DFT results

La6In2Al (P-62m), (10-10) surface, 14.6 Å film / DFT-HSE06 / calculated band gap: 0.00 eV